First-principles data

Formula & Space group & Method & Magnetic moment per atom [μB per atom] \\
\hline
Au2 Hf1 & I4/mmm & r²SCAN+rVV10 & 0.06 \\